AsFGaLa (P4/nmm) by PET-MAD-S 1.6 (machine-learned potential) => formation energy -1.91 eV/atom
Rb2Te5 (C2/m) by vdW-DF3-opt1 (remark: doubtful: it includes the strain energy of another functional's geometry) => formation energy -0.54 eV/atom